1. ordered LiBa0.5Ca0.5P (space group No. 12): SevenNet-0 (machine-learned potential) GH 22.03 GPa, isotropic Young's modulus in the Voigt–Reuss–Hill (VRH) scheme 57.37 GPa, elastic tensor component C11 88.20 GPa, elastic tensor component C12 31.19 GPa, elastic tensor component C13 34.36 GPa, elastic tensor component C33 63.14 GPa
2. BiCuTlCl6 (space group No. 5): GGA-PBEsol GH 4.79 GPa, isotropic Young's modulus in the Voigt–Reuss–Hill (VRH) scheme 12.93 GPa, largest local spin magnetic moment μ_spin 0.492 μB, ν_VRH 0.349, longitudinal sound velocity vl (polycrystalline) 2.188 km/s, transverse elastic wave velocity in the polycrystal 1.054 km/s
3. Pd7Pt2 (space group No. 162): MACE-MPA-0 (machine-learned potential) GH 53.32 GPa, isotropic Young's modulus in the Voigt–Reuss–Hill (VRH) scheme 144.8 GPa, elastic tensor component C11 267.2 GPa, elastic tensor component C12 134.4 GPa, elastic tensor component C13 112.5 GPa, elastic tensor component C33 274.2 GPa
4. Pt3PdFe (space group No. 8): MACE-MPA-0 (machine-learned potential) GH 78.62 GPa, isotropic Young's modulus in the Voigt–Reuss–Hill (VRH) scheme 210.9 GPa, max. Γ phonon freq. (computed cell) 185.1 cm-1, excess enthalpy over a mechanical mixture of I4/m FePt4 and I4/m FePd4 -6.789 meV/atom, ν_VRH 0.341, longitudinal sound velocity vl (polycrystalline) 4.440 km/s
5. Zn4Cd3SSe6 (space group No. 8): PET-OMat-S (machine-learned potential) GH 21.76 GPa, isotropic Young's modulus in the Voigt–Reuss–Hill (VRH) scheme 57.15 GPa, ν_VRH 0.313
6. SnZn2Ag2 (space group No. 127): PET-OMAD-S (machine-learned potential) GH 19.42 GPa, isotropic Young's modulus in the Voigt–Reuss–Hill (VRH) scheme 54.16 GPa, elastic tensor component C11 97.84 GPa, elastic tensor component C12 87.26 GPa, elastic tensor component C13 61.29 GPa, elastic tensor component C33 155.7 GPa
7. Li6S2Se (space group No. 139): PET-OMat-S (machine-learned potential) GH 29.35 GPa, isotropic Young's modulus in the Voigt–Reuss–Hill (VRH) scheme 69.98 GPa, elastic tensor component C11 77.33 GPa, elastic tensor component C12 17.70 GPa, elastic tensor component C13 18.52 GPa, elastic tensor component C33 76.95 GPa
8. wurtzite InP (space group No. 186): r²SCAN GH 34.27 GPa, isotropic Young's modulus in the Voigt–Reuss–Hill (VRH) scheme 88.05 GPa, elastic tensor component C11 117.6 GPa, elastic tensor component C12 49.15 GPa, elastic tensor component C13 35.81 GPa, elastic tensor component C33 136.5 GPa; vs measured: InP (F-43m): shear modulus 33 GPa, Young's modulus 89 GPa